Task: estimate the r2SCAN meta-GGA result for triclinic Ag16MoO32Si7Zn8 [P1].
Answer: density 5.95 g/cc, ΔE vs. competing phases 64 meV/atom, cohesive energy per atom 4.46 eV per atom and density of states at the Fermi energy 0.09 per eV per atom

Task: estimate the r2SCAN+D4 result for Sc2O2S [P63/mmc].
Answer: density 3.82 g/cc and ΔE vs. competing phases -43 meV/atom

Q: What does r2SCAN meta-GGA give for Ac2InTe [Fm-3m]?
A: The density is 8.25 g/cc, the ΔE vs. competing phases is 331 meV/atom, the cohesive energy per atom is 3.81 eV per atom and the density of states at the Fermi energy is 1.21 per eV per atom.

Q: What does r2SCAN+rVV10 give for Mn2TaSe6 [R-3]?
A: The density is 6.40 g/cc, the ΔE vs. competing phases is 35 meV/atom, the cohesive energy per atom is 4.24 eV per atom and the density of states at the Fermi energy is 0.34 per eV per atom.

Q: What does r2SCAN meta-GGA give for MAX-phase AlNTi2?
A: The density is 4.35 g/cc, the ΔE vs. competing phases is -41 meV/atom, the cohesive energy per atom is 5.72 eV per atom and the density of states at the Fermi energy is 0.46 per eV per atom.
In experiments on it, the density is 4.31 g/cm³ (ceramic).

Q: What does r2SCAN meta-GGA give for monoclinic CaGeO3 (calcium metagermanate) [C2/c]?
A: The density is 3.77 g/cc, the ΔE vs. competing phases is 39 meV/atom and the cohesive energy per atom is 5.39 eV per atom.
As measured, CaGeO3 (perovskite, Pnma) has a density of 5.17 g/cm³.

Task: estimate the r2SCAN+rVV10 result for rock-salt scandium antimonide [Fm-3m].
Answer: density 5.50 g/cc, ΔE vs. competing phases -198 meV/atom, cohesive energy per atom 4.64 eV per atom and density of states at the Fermi energy 0.15 per eV per atom
In experiments on it, the cohesive energy is 774 kJ/mol (heats of formation).

Task: estimate the optB88-vdW result for 1T-PtSe2 [P-3m1].
Answer: density 9.15 g/cc, ΔE vs. competing phases -88 meV/atom and density of states at the Fermi energy 0.24 per eV per atom
In the lab, it shows a density of 9.53 g/cm³.